DFT results

- kappa-phase Hf₉Mo₄Si: DFT-r2SCAN D(EF) with spin-orbit interaction 0.60 per eV per atom